{"compound": "trigonal Cd₈SSe₄Te₃", "space_group": "P3m1", "method": "PET-OMAD-S (machine-learned potential)", "isotropic shear modulus μ (Hill approximation) [GPa]": 14.11, "Hill Young's modulus EH [GPa]": 38.45, "elastic stiffness c11 [GPa]": 65.66, "elastic stiffness c12 [GPa]": 39.37, "elastic stiffness c13 [GPa]": 32.97, "elastic stiffness c33 [GPa]": 78.30}